{"formula": "Pb2CdFeO4", "sg": "Pmmm", "xc": "PBEsol", "E_f [eV/atom]": -0.9}
{"formula": "TiMoCSi", "sg": "R3m", "xc": "LAK", "remark": "doubtful: it includes the strain energy of another functional's geometry", "E_f [eV/atom]": -0.3}
{"formula": "B20 NiSi", "sg": "P213", "experiment": "NiSi (Pnma): formation enthalpy -0.464 eV/atom (298 K)", "xc": "PBE", "E_f [eV/atom]": -0.4}
{"formula": "CdSnSe2", "sg": "P4mm", "xc": "rev-vdW-DF2", "E_f [eV/atom]": -0.2}